amorphous In-Ga-Zn oxide (In:Ga:Zn = 3:1:1), In atom (with a share of the trapped electrons; neighbours O at 2.12, 2.19, 2.21, 2.27 and 2.34 Å; nearest metal In at 2.93 Å; 2.08 Å from the defect) at an O vacancy (charge 0; the missing O was bonded to 3 In and 1 Zn; nearest metals In at 2.0 Å, In at 2.1 Å, Zn at 2.5 Å, In at 2.7 Å and Zn at 2.9 Å)
functional: LAK ΔSCF on r2SCAN geometries
remark: not checked against measurements; a learned potential made the glass; it may ionize in a larger cell
ΔE_B(In 3d) with respect to the pristine-film In average: -0.51 eV

otherwise H-covered Si(110), band of the Si-H stretch of SiH bonded to three Si (3 modes per cell) beside the reacting site before the step SiHCl3(g) → SiCl3* + H* (at two bonded surface atoms (bare Si and bare Si)), 1.3 nm² cell
functional: r2SCAN+rVV10
intensity-weighted centroid of the harmonic frequencies: 2137 cm^-1
anharmonic wavenumber estimated from a Morse potential: 2057 cm^-1
harmonic band position after H → D exchange: 1537 cm^-1

ferroelectric orthorhombic HfO2, magnesium–silicon complex (Mg_Hf–Si_Hf), charge -3, spin 1/2, about C1 symmetry, nucleus: O with 1 Si at 1.67 Å, 1 Mg at 2.11 Å and 1 Hf at 2.14 Å, 1.67 Å from the atom with the most spin
functional: r2SCAN on HSE06 geometries
remark: the electron may be partly the host's own; in a test radical the isotropic part was over 25% off the all-electron value
¹⁷O isotropic hyperfine coupling constant: -44.5 MHz
anisotropic ¹⁷O hyperfine coupling constant b (A∥ = a + 2b): -9.86 MHz

α-cristobalite SiO2(101) with 4.9 single silanols per nm², band of the Si-O stretch of OH bonded to Si (mixed with the motion of the slab's own bonds; 4 modes per cell) at the reacting site after the step In-O-H* + HfCl4 → In-O-HfCl3* + HCl (earlier: InMe3 binds at O-H and loses Me as CH4, then H2O replaces the grafted group's Me with OH, releasing CH4 (twice)), 1.6 nm² cell
functional: GGA-PBEsol
remark: such values missed their lab check in r2SCAN+rVV10; another conformer than in r2SCAN+rVV10; the product may have lower forms
intensity-weighted centroid of the harmonic frequencies: 957 cm^-1